Computed values

formula & functional & result \\
\hline
h-BN (monolayer, free-standing), defect: Sn_B & DFT-HSE06 & favoured charge state q for E$_F$ in the middle of the gap -1 e; upper end of the range of stable charges 0.00 e; lowest stable charge state -1 e \\
Ag-for-S substitution in a freestanding 2H-phase WS$_2$ monolayer & rev-vdW-DF2 & favoured charge state q for E$_F$ in the middle of the gap 0.00 e \\
Re_Mo–V_Se complex in free-standing monolayer 2H-MoSe$_2$ & dielectric-dependent range-separated hybrid r2SCAN & favoured charge state q for E$_F$ in the middle of the gap 0.00 e; upper end of the range of stable charges 1 e; lowest stable charge state -1 e \\
W on Se's site in free-standing monolayer WSe2 (2H) under 2% biaxial tension & dielectric-dependent range-separated hybrid r2SCAN & favoured charge state q for E$_F$ in the middle of the gap 0.00 e; upper end of the range of stable charges 1 e; lowest stable charge state -1 e \\